First-principles data

When Li3 Lu1 Sc2 Te6 (P-31m) is calculated with DFT (LDA), the computed electronic band gap is 0.34 eV. We ran DFT-HSE06 on C1 Ti2 (R-3m) and found that its computed electronic band gap is 0.00 eV.